Calculated properties

| Compound | Space group | System | Functional | Remark | Result |
|---|---|---|---|---|---|
| Si₀.₅Ge₀.₅(100) with dimer Si sites terminated by OH and dimer Ge sites by H, in a side-to-side alternating pattern along the row | - | reaction O-H* + Si2Cl6 → O-Si(SiCl3)Cl2* + HCl (first ligand exchange; SiCl3 = trichlorosilyl), periodic surface cell, 1.22 nm² | transition-state theory on r2SCAN+rVV10 | this method missed its lab check on barriers; one random arrangement of the alloy | lg(k/s⁻¹), adsorbed state → TS, at 300 °C 7.1; lg(k/s⁻¹), adsorbed state → TS, at 400 °C 7.8 |
| bare β-Ga2O3(010) | - | reaction Ga* + 3 HCl(g) + PEt3(g) → Ga vacancy holding 3 H + GaCl3(PEt3)(g) at a top Ga atom (originally bonded to 3 O), 1.37 nm² cell | RPBE//r2SCAN+rVV10 | not checked against measurements; the surface is metastable, as it has a lower form | overall reaction energy per removed atom -5.12 eV |
| tetragonal NbP | I4₁md, No. 109 | isolated [100] wire in vacuum, 1.71 nm in diameter,, wire stoichiometry Nb₂₄P₂₄, 48 atoms in the 1D unit cell, temperature 300 K, axial current flow | RPBE on rescaled r2SCAN geometries | not checked against measurements | ballistic conductance 6.19 G₀; Sharvin conductance per unit cross section GSh/A 0.206 ×10¹⁵ S/m²; (G_bal/A)/(G_bal/A)_bulk 3.32; electrical conductivity normalized to the bulk value for the same constant relaxation time 1.04; relative contribution of the majority spin channel to the total ballistic conductance 59 % |
| NbSi2 | P6222 | interstitial B, most stable site, B next to 4 Si and 4 Nb, B taken from B2H6 with release of H2 | RPBE on rescaled r2SCAN geometries | not checked against measurements | solution energy without ZPE correction 1.14 eV; solution energy with zero-point vibrational energy (ZPVE) evaluated at the r2SCAN level 0.82 eV |
| pristine TiN (100) facet | - | Cl atom (bonded to Ti of the surface) of the adsorbed product of the step TaCl5 → TaCl4* + Cl*, coverage 0.86 × 10¹⁴ cm⁻² | r2SCAN ΔSCF on r2SCAN+rVV10 geometries | not checked against measurements; the product may have lower forms | ΔEB(Cl 2p3/2) + Φ(adsorbate-free surface), relative to the average over 5 Cl bonded to Ta in gaseous TaCl₅ -5.34 eV; initial-state part of the Cl 2p3/2 shift (relative to Cl bonded to Ta in gaseous TaCl5, a mean over 5 such atoms, after adding the adsorbate-free surface's work function) -3.40 eV; final-state (screening) part of the Cl 2p3/2 shift (relative to Cl bonded to Ta in gaseous TaCl5, a mean over 5 such atoms, after adding the adsorbate-free surface's work function) -1.94 eV |
| tetragonal O₄SiZr | I4₁/amd, No. 141 | vacancy-fluorine pair (V_Zr–F_O), charge 0, spin 1/2, about C1 symmetry, nucleus: O with 1 Si at 1.69 Å and 1 Zr at 2.41 Å, with the most spin | DD-PBE0 on HSE06 geometries | this charge is never the stable one | ¹⁷O A_iso -40.4 MHz; anisotropic ¹⁷O hyperfine coupling constant b (A∥ = a + 2b) -132 MHz; oxygen-17 quadrupole coupling constant (QCC) -15.0 MHz; Voronoi atomic spin population ρ 0.900 electrons |
| bare hexagonal La₂O₃(0001) | - | ordered monolayer of the phosphonic acid C12H27O3P (R-PO(OH)2 → RPO3H* + H*, R = dodecyl, H* on a surface anion) | rev-vdW-DF2 | this kind of calculation missed its lab check; at one density or more, protons moved, so the layer isn't quite the equation's product; at one density or more, includes a rearrangement of the surface | surface coverage that minimizes the energy per molecule (out of 2.99, 3.74 and 4.99) 2.99 molecules/nm² |
| α-Al₂O₃ | R3̄c, No. 167 | technetium-on-aluminum substitution, spin-polarized, total moment 3 μB at charge state +1 and 2 μB at charge state 0 | HSE06 | such values missed their lab check | reorganization energy in charge state +1, from the optimized geometry of charge state 0 1.06 eV; HR factor, q = +1, starting at the q = 0 geometry 12; ħΩ (charge +1, +1/0 configuration coordinate) 82 meV; reorganization energy in charge state 0, from the optimized geometry of charge state +1 1.06 eV; HR factor, q = 0, starting at the q = +1 geometry 12; ħΩ (charge 0, +1/0 configuration coordinate) 81 meV |
| wurtzite Al₀.₆₇Sc₀.₃₃N alloyed with Zn and Ti at 2.08% and 2.08% of the cation sites, respectively | - | zero stress, single Al₃₀Sc₁₆TiZnN₄₈ SQS, homogeneous polarization switching via the nonpolar h-BN-like phase | r2SCAN | the same calculation in r2SCAN+rVV10 missed its lab check; real films switch at far lower fields | intrinsic coercive field for forward switching, from the steepest slope of the energy path 12.2 MV/cm; intrinsic switching field from the maximum slope of the energy path, backward 11.4 MV/cm |
| gaseous NMe | - | name: methylnitrogen | binary-encounter-Bethe (BEB) theory on Hartree-Fock orbitals with an ωB97M-V threshold | this method missed its lab check | σ_max (total electron-impact ionization) 4.55 Å² |
| aqueous acid attack by H₃O⁺ on cluster-modeled ZrO₂ (Zr(OH)F₂-OZr(OH)₃) with hydrolytic Zr-O bond rupture | - | hydrolysis in 1 M etchant with 3 extra explicit solvent waters | r2SCAN-D4/SMD//B3LYP-D4 | this method missed its lab check; includes the metal's uptake of water; the metal may hold too few waters; forms with a further bridge, which can be much lower, were left out | G(reactant complex) − G(separated reactants) at 25 °C -110.8 kJ mol⁻¹; Gibbs free energy of activation for Zr–O bond cleavage at 25 °C relative to the separated reactants -56.4 kJ mol⁻¹; free energy of the product complex with respect to the isolated reactants at 25 °C -79.7 kJ mol⁻¹ |
| CH₃CH₂I* → C₂H₅* + I* on Ir(111) precovered with 2.9 CH₂CHCH₂/nm² | - | cell cross-section 1.03 nm^2 | r2SCAN+rVV10//rev-vdW-DF2 | not checked against measurements | reaction energy for separately adsorbed reactants and products -1.45 eV |